With hybrid DFT (HSE06), we obtain for ordered Mg0.5Zn0.5Te [P-4m2, no. 115] a calculated Eg of 2.49 eV.
With PET-OMAD-S (machine-learned potential), we obtain for GeC [R-3m, no. 166] (uniaxial strain ε = +1.2% along [0001]) a total energy per atom referenced to zero strain of 3.082 meV/atom and a σ (uniaxial, tension positive) of 5.720 GPa.
Calculations on Pt2Al3 [P-3m1, no. 164] (under 10 GPa) with DFT-LDA yield a calculated Eg of 0.00 eV.
Calculations on Al2Ir [P4/mmm, no. 123] with r2SCAN+rVV10 (remark: doubtful: it includes the strain energy of another functional's geometry) yield an enthalpy of formation of -0.70 eV atom⁻¹.